{"formula": "C8H12O2", "sg": "P21/c, No. 14", "xc": "r2SCAN+rVV10", "mean electron effective mass [electron masses]": 0.90}
{"formula": "CaBiO3", "sg": "P21/c, No. 14", "xc": "DFT (r2SCAN)", "electron density of states mass [m_e]": 0.85, "effective density of conduction states at 300 K [per cm³]": 2e+19, "distance to the next conduction band [eV]": 0.00, "hole mass [m_e]": 1.3, "hole density of states mass [m_e]": 4.0, "effective density of valence states at 300 K [per cm³]": 2e+20}
{"formula": "Rb2ZnGe", "sg": "Cmcm, No. 63", "xc": "r2SCAN shifted to the HSE06 gap", "theoretical onset above band gap [eV]": 0.24, "onset of direct absorption at 10 per μm [eV]": 1.75, "direct absorption at 589 nm [per μm]": 41, "efficiency of an ideal solar cell 0.5 μm thick by direct absorption [%]": 19.9}
{"formula": "Y3NiAl2", "sg": "Pnma, No. 62", "xc": "DFT (r2SCAN)", "formation energy [eV per atom]": -0.41}
{"formula": "Sr2AcBiO6", "sg": "P21/c, No. 14", "xc": "DFT (r2SCAN)", "distance to the next valence band [eV]": 0.00}
{"formula": "KCaAs", "sg": "P4/nmm, No. 129", "xc": "r2SCAN+rVV10", "formation energy [eV per atom]": -1.04}
{"formula": "ScNbGe", "sg": "I4/mmm, No. 139", "xc": "DFT (r2SCAN)", "field gradient Vzz (Sc) [×10²¹ V/m²]": -1.89, "field gradient's asymmetry (Sc)": 0.00, "quadrupole coupling size (Sc) [MHz]": 10.1, "highest NQR line (Sc) [MHz]": 2.16, "field gradient Vzz (Nb) [×10²¹ V/m²]": 1.15, "field gradient's asymmetry (Nb)": 0.20}
{"formula": "Fr2UTe3O12", "sg": "R-3m, No. 166", "xc": "DFT (r2SCAN)", "mean Bader charge (Fr) [e]": 0.92, "mean Bader charge (U) [e]": 2.84, "mean Bader charge (Te) [e]": 3.33, "mean Bader charge (O) [e]": -1.22}